When the dissociation step *(CH3)2NNH2 → *N(CH3)2 + *NH2 on F/Ir(111) with 11.6 F atoms per nm² already on the surface (1.03 nm² cell) is calculated with optB88-vdW//rev-vdW-DF2 (remark: the same calculation in rev-vdW-DF2 missed its lab check on clean surfaces' barriers; any barrier to entering the layer is left out), the energy of the transition state relative to the gas-phase reactant is -3.23 eV.
When the reaction Ru(EtCp)(dmpd)* → Ru(dmpd)* + (EtCp)* on Ru(0001) precovered with 5.0 O per nm² (1.59 nm² cell, dmpd: 2,4-dimethylpentadienyl) is calculated with RPBE//rev-vdW-DF2 (remark: the saddle is mainly another motion than the bond's breaking), the energy of the transition state relative to the gas-phase reactant is 2.45 eV.
We ran RPBE//rev-vdW-DF2 on the reaction CH3CH2CH3* → CH3CH2CH2* + H* on Al-terminated Al3Ta(110) and found that its energy of the transition state relative to the gas-phase reactant is 1.97 eV.
When the reaction Mo(C6H6)2* → Mo(cyclo[CCHCHCHCHCH])(C6H6)* + H* on Mo(110) precovered with 11.4 H per nm² (1.75 nm² cell) is calculated with optB88-vdW//rev-vdW-DF2 (remark: the same calculation in rev-vdW-DF2 missed its lab check on clean surfaces' barriers; the barrier may be too high, as the path starts above the reactants' lowest state; any barrier to entering the layer is left out), the energy of the transition state relative to the gas-phase reactant is -0.84 eV.
We ran RPBE//rev-vdW-DF2 on the dissociation step *Rh(CH2CHCH2)3 → *Rh(CH2CHCH2)2 + *CH2CHCH2 on O/Rh(111) with 5.1 O atoms per nm² already on the surface (1.57 nm² cell) (remark: any barrier to entering the layer is left out; only an estimate, as no saddle converged) and found that its energy of the transition state relative to the gas-phase reactant is 0.94 eV.
When the reaction AlH2(CH3)* → AlH2* + CH3* on Al/Ir-terminated IrAl(110) is calculated with optB88-vdW//rev-vdW-DF2 (remark: the same calculation in rev-vdW-DF2 missed its lab check; the barrier may be far too high, as the path may not begin at the reactant's lowest pose), the energy of the transition state relative to the gas-phase reactant is -2.26 eV.
When the decomposition AlH2I* → AlHI* + H* over Al-terminated γ-TiAl(110) is calculated with rev-vdW-DF2 (remark: this method missed its lab check), the energy of the transition state relative to the gas-phase reactant is -2.12 eV.
We ran RPBE//rev-vdW-DF2 on the reaction SiI3N(CH3)2* → N(CH3)2* + SiI3* on Si-terminated tetragonal WSi2(112) (remark: only an estimate, as no saddle converged; further bonds break past the saddle) and found that its energy of the transition state relative to the gas-phase reactant is 0.70 eV.
When the reaction cyclo[CH2CH2CH2CH2CH2]* → cyclo[CH2CH2CH2CH2CH]* + H* on Al/Rh-terminated RhAl(110) is calculated with RPBE//rev-vdW-DF2, the energy of the transition state relative to the gas-phase reactant is 1.31 eV.
When the splitting of surface-bound H2O into adsorbed OH and one hydrogen adatom on the silicon-terminated (111) face of CoSi2 precovered with 10.8 oxygen atoms per square nanometer (1.12 nm² cell) is calculated with r2SCAN+rVV10//rev-vdW-DF2 (remark: the same calculation in rev-vdW-DF2 missed its lab check on clean surfaces' barriers; the layer has a lower arrangement that the search missed; the barrier may be too high, as the path starts above the reactants' lowest state; the surface itself rearranges; counts from the reactant's rearranged layer; the top may be too high, as its layer is in a higher form than the reactant's; may include a further rebuilding of the surface), the energy of the transition state relative to the gas-phase reactant is 0.74 eV and the energy of the transition state less that on the clean surface, both relative to the gas is 0.82 eV.
When the reaction SiH3OCH(CH3)2* → SiH2OCH(CH3)2* + H* on Si-terminated C49-TiSi2(021) (axes a < c < b) is calculated with RPBE//rev-vdW-DF2 (remark: the barrier may be too low, as DFT didn't follow the whole path), the energy of the transition state relative to the gas-phase reactant is 0.49 eV.
We ran optB88-vdW//rev-vdW-DF2 on Al(Me-amd)I2(a) → AlI2(a) + Me-amd(a) over Al3Sc(111) with Al/Sc termination (Me-amd: N,N'-dimethylacetamidinate) (remark: the same calculation in rev-vdW-DF2 missed its lab check; DFT didn't follow the whole path) and found that its energy of the transition state relative to the gas-phase reactant is -1.24 eV.
We ran RPBE//rev-vdW-DF2 on *Si3H8 → *SiH3SiH2 + *SiH3 on the Si-terminated (112) facet of tetragonal-phase MoSi2 and found that its energy of the transition state relative to the gas-phase reactant is 1.03 eV.
When iodine transfer from adsorbed SiI3N(C(CH3)(NCH3))(CH3) to the Si-terminated (111) face of NiSi2 (forming SiI2N(C(CH3)(NCH3))(CH3)* + I*) is calculated with rev-vdW-DF2 (remark: this method missed its lab check), the energy of the transition state relative to the gas-phase reactant is -0.67 eV.
We ran optB88-vdW//rev-vdW-DF2 on dissociation of adsorbed Si2H6 into SiH3SiH2* and H* on Si-terminated TaSi2(10-12) (remark: the same calculation in rev-vdW-DF2 missed its lab check; it probably has a faster way to split; the saddle is mainly another motion than the bond's breaking; further bonds break past the saddle) and found that its energy of the transition state relative to the gas-phase reactant is -0.98 eV.
When SiH3Cl* → SiH2Cl* + H* on Ni/Si-terminated NiSi(111) is calculated with RPBE//rev-vdW-DF2 (remark: the saddle is mainly another motion than the bond's breaking), the energy of the transition state relative to the gas-phase reactant is 0.45 eV.